DFT results

r2SCAN meta-GGA predicts that O32 Sn3 Ti1 Zr12 (#217) has a D_calc of 6.23 g cm⁻³, an energy above the convex hull of competing phases of 41 meV atom⁻¹ and a cohesive energy per atom of 6.94 eV atom⁻¹.
r2SCAN+rVV10 gives As1 In1 Se1 (#62) a D_calc of 5.55 g cm⁻³, an energy above the convex hull of competing phases of 42 meV atom⁻¹ and a cohesive energy per atom of 3.21 eV atom⁻¹.
rev-vdW-DF2 predicts that Hf1 S1 Te1 (#164) has a D_calc of 7.17 g cm⁻³, an energy above the convex hull of competing phases of 15 meV atom⁻¹ and an electronic DOS g(EF) of 0.20 per eV per atom.
r2SCAN meta-GGA predicts that S1 Ti2 Zr1 (#86) has a D_calc of 5.54 g cm⁻³, an energy above the convex hull of competing phases of 98 meV atom⁻¹, a cohesive energy per atom of 5.38 eV atom⁻¹ and an electronic DOS g(EF) of 0.68 per eV per atom.
r2SCAN meta-GGA predicts that La2H4Se (P-3m1) has a D_calc of 5.63 g cm⁻³, an energy above the convex hull of competing phases of 117 meV atom⁻¹ and a cohesive energy per atom of 3.86 eV atom⁻¹.
r2SCAN meta-GGA gives Rh3 Sn1 Sr2 (#166) a D_calc of 8.10 g cm⁻³, an energy above the convex hull of competing phases of -5 meV atom⁻¹, a cohesive energy per atom of 4.34 eV atom⁻¹ and an electronic DOS g(EF) of 0.55 per eV per atom.
r2SCAN meta-GGA predicts that LiY2Si2 (P4/mbm) has a D_calc of 3.71 g cm⁻³, an energy above the convex hull of competing phases of 53 meV atom⁻¹, a cohesive energy per atom of 4.54 eV atom⁻¹ and an electronic DOS g(EF) of 0.53 per eV per atom.
r2SCAN+rVV10 predicts that HgZn3S4 (I-42m) has a D_calc of 5.26 g cm⁻³, an energy above the convex hull of competing phases of 19 meV atom⁻¹ and a cohesive energy per atom of 3.02 eV atom⁻¹.
r2SCAN+rVV10 gives Na2BrCl (R-3m) a D_calc of 2.84 g cm⁻³, an energy above the convex hull of competing phases of 6 meV atom⁻¹ and a cohesive energy per atom of 3.23 eV atom⁻¹.
r2SCAN+rVV10 gives quadruple perovskite YCu3Cr4O12 a D_calc of 5.98 g cm⁻³, an energy above the convex hull of competing phases of -16 meV atom⁻¹ and a cohesive energy per atom of 5.37 eV atom⁻¹.
r2SCAN meta-GGA gives Rh1 V1 (#65) a D_calc of 9.51 g cm⁻³, an energy above the convex hull of competing phases of -43 meV atom⁻¹, a cohesive energy per atom of 5.50 eV atom⁻¹ and an electronic DOS g(EF) of 0.46 per eV per atom.
r2SCAN meta-GGA gives Ni1 Os2 U1 (#123) a D_calc of 18.41 g cm⁻³, an energy above the convex hull of competing phases of 13 meV atom⁻¹, a cohesive energy per atom of 6.78 eV atom⁻¹ and an electronic DOS g(EF) of 0.67 per eV per atom.
r2SCAN meta-GGA gives Ca2 O8 Ti3 (#12) a D_calc of 3.66 g cm⁻³, an energy above the convex hull of competing phases of 9 meV atom⁻¹ and a cohesive energy per atom of 6.56 eV atom⁻¹.
r2SCAN meta-GGA gives N32 Nb31 Ti1 (#221) a D_calc of 8.19 g cm⁻³, an energy above the convex hull of competing phases of 222 meV atom⁻¹, a cohesive energy per atom of 6.70 eV atom⁻¹ and an electronic DOS g(EF) of 0.48 per eV per atom.
r2SCAN meta-GGA predicts that C5 Cl1 Hf6 (#12) has a D_calc of 12.04 g cm⁻³, a cohesive energy per atom of 7.50 eV atom⁻¹ and an electronic DOS g(EF) of 0.233 per eV per atom.
r2SCAN meta-GGA predicts that MnCoP (Pnma) has a D_calc of 7.10 g cm⁻³, an energy above the convex hull of competing phases of -103 meV atom⁻¹, a cohesive energy per atom of 4.41 eV atom⁻¹ and an electronic DOS g(EF) of 0.29 per eV per atom.
r2SCAN meta-GGA predicts that C1 La1 Mo2 Si2 (#123) has a D_calc of 6.74 g cm⁻³, an energy above the convex hull of competing phases of -41 meV atom⁻¹, a cohesive energy per atom of 5.87 eV atom⁻¹ and an electronic DOS g(EF) of 0.46 per eV per atom.
r2SCAN+rVV10 gives ScInTe3 (P3m1) a D_calc of 5.41 g cm⁻³, an energy above the convex hull of competing phases of 17 meV atom⁻¹ and a cohesive energy per atom of 3.79 eV atom⁻¹.
r2SCAN meta-GGA predicts that Sc2AlSi2 (P4/mbm) has a D_calc of 3.32 g cm⁻³, an energy above the convex hull of competing phases of -25 meV atom⁻¹, a cohesive energy per atom of 4.94 eV atom⁻¹ and an electronic DOS g(EF) of 0.31 per eV per atom.
r2SCAN+U gives Cr1 Nb1 O6 Ti1 (#102) a D_calc of 4.97 g cm⁻³ and an energy above the convex hull of competing phases of 7 meV atom⁻¹.
r2SCAN+U predicts that Ge2 Ni1 O12 Te2 (#2) has a D_calc of 5.44 g cm⁻³.
DFT (PBEsol) predicts that C1 Mg2 Ni4 (#141) has a D_calc of 6.10 g cm⁻³, an energy above the convex hull of competing phases of 37 meV atom⁻¹ and an electronic DOS g(EF) of 0.56 per eV per atom.
r2SCAN+rVV10 gives Al1 C2 Ti3 (#194) a D_calc of 4.28 g cm⁻³, an energy above the convex hull of competing phases of -9 meV atom⁻¹, a cohesive energy per atom of 6.55 eV atom⁻¹ and an electronic DOS g(EF) of 0.28 per eV per atom. Measurements on it find a density of 4.24 g/cm³ (ceramic).
r2SCAN meta-GGA gives RhAs (Pnma) a D_calc of 9.47 g cm⁻³, an energy above the convex hull of competing phases of 23 meV atom⁻¹, a cohesive energy per atom of 4.67 eV atom⁻¹ and an electronic DOS g(EF) of 0.43 per eV per atom. Experiment gives RhAs (Pnma) a density of 9.72 g/cm³ (cherepanovite).
r2SCAN meta-GGA predicts that CaH(BH4) (Pmn21) has a D_calc of 1.53 g cm⁻³, an energy above the convex hull of competing phases of 19 meV atom⁻¹ and a cohesive energy per atom of 3.29 eV atom⁻¹.
r2SCAN meta-GGA predicts that Ni5 Pt6 Sn1 (#71) has a D_calc of 15.85 g cm⁻³, an energy above the convex hull of competing phases of 27 meV atom⁻¹, a cohesive energy per atom of 5.23 eV atom⁻¹ and an electronic DOS g(EF) of 0.92 per eV per atom.
r2SCAN+rVV10 gives Sb1 Se4 Te1 (#2) a D_calc of 4.83 g cm⁻³, an energy above the convex hull of competing phases of 89 meV atom⁻¹ and a cohesive energy per atom of 2.72 eV atom⁻¹.
r2SCAN meta-GGA gives Au2 Ti1 (#139) (NSP calculation) a D_calc of 14.55 g cm⁻³, a cohesive energy per atom of 4.27 eV atom⁻¹ and an electronic DOS g(EF) of 0.719 per eV per atom.
r2SCAN meta-GGA gives Ag2 Ge1 S4 Sr1 (#23) a D_calc of 4.63 g cm⁻³, an energy above the convex hull of competing phases of -23 meV atom⁻¹ and a cohesive energy per atom of 3.79 eV atom⁻¹. When Ag2 Ge1 S4 Sr1 (tetragonal, I-42m) is measured, the density is 4.688 g/cm³ (calculated from X-ray cell).
r2SCAN meta-GGA predicts that C1 La1 N2 O4 Si1 Y1 (#14) has a D_calc of 4.71 g cm⁻³, an energy above the convex hull of competing phases of 29 meV atom⁻¹ and a cohesive energy per atom of 6.71 eV atom⁻¹.
r2SCAN+U gives Al2 Cr1 F9 (#164) a D_calc of 3.11 g cm⁻³ and an energy above the convex hull of competing phases of 25 meV atom⁻¹.
r2SCAN meta-GGA predicts that Cu1 S1 Y2 (#63) has a D_calc of 5.27 g cm⁻³, an energy above the convex hull of competing phases of -15 meV atom⁻¹, a cohesive energy per atom of 5.05 eV atom⁻¹ and an electronic DOS g(EF) of 0.48 per eV per atom.